Q: What does DFT-PBEsol give for As4Cd5Cs2P2Zn3 (space group Fmm2, no. 42)?
A: The formation energy is -0.21 eV/atom.

Q: What does DFT-HSE06 give for HfN2Y (space group R-3m, no. 166) (remark: doubtful: it includes the strain energy of another functional's geometry)?
A: The formation energy is -1.86 eV/atom.

Task: estimate the SCAN result for SrAgAuSiTe3Se (space group P1) (remark: doubtful: it includes the strain energy of another functional's geometry).
Answer: formation energy -0.60 eV/atom

Task: estimate the DFT-PBEsol result for Be3Ge4MgP8 (space group C2, no. 5).
Answer: formation energy -0.24 eV/atom

Q: What does DFT-HSE06 give for Ir2TiZr5 (space group P-4m2, no. 115) (remark: doubtful: it includes the strain energy of another functional's geometry)?
A: The formation energy is -0.46 eV/atom.

Task: estimate the TPSS result for AlBa2CaGaP4 (space group Cm, no. 8) (remark: doubtful: it includes the strain energy of another functional's geometry).
Answer: formation energy -1.01 eV/atom

Task: estimate the DFT-HSE06 result for Ge3Hf4SiTi2 (space group Cm, no. 8).
Answer: formation energy -0.68 eV/atom

Task: estimate the PBEsol+D3 result for AsBr6KLi2 (space group R-3, no. 148) (remark: doubtful: it includes the strain energy of another functional's geometry).
Answer: formation energy -1.45 eV/atom

Task: estimate the r²SCAN+rVV10 result for LaSiZn (space group P6_3/mmc, no. 194).
Answer: formation energy -0.73 eV/atom

Task: estimate the PET-OMat-S (machine-learned potential) result for Hf5N8Sc2Zr (space group I4/mmm, no. 139).
Answer: formation energy -1.90 eV/atom

Q: What does MS1 give for Al2Mo2TaW3 (space group Pmm2, no. 25)?
A: The formation energy is -0.16 eV/atom.

Q: What does DFT (LDA) give for 2H-MoSSe (space group P6_3mc, no. 186) (remark: doubtful: it includes the strain energy of another functional's geometry)?
A: The formation energy is -0.91 eV/atom.

Task: estimate the rVV10 result for a sheet of Bi2O2BrI (space group P4mm) (1 layer).
Answer: formation energy -1.25 eV/atom

Q: What does DFT-r2SCAN give for AsPt10SbSc2 (space group I4/mmm, no. 139)?
A: The formation energy is -0.81 eV/atom.

Task: estimate the DFT-PBEsol result for Mo5Ti4 (space group Fmmm, no. 69).
Answer: formation energy -0.09 eV/atom

Task: estimate the DFT-r2SCAN result for FeNi3Pd (space group P-1, no. 2).
Answer: formation energy -0.05 eV/atom